Calculated properties

According to DFT-LDA, GeSSe [C2/m] has a lowest zone-center optical phonon frequency (negative if imaginary) of 83.95 cm⁻¹.